{"formula": "ruthenium at the (001) twist boundary (Σ5) of fcc rhodium", "case": "substituting for Rh, 2.77 solute atoms per nm²", "xc": "DFT-r2SCAN", "shortest Ru-Rh distance [Å]": 2.61, "Bader charge of the Ru solute [e]": 0.25, "expansion normal to the boundary, relative to the clean one [Å]": -0.01}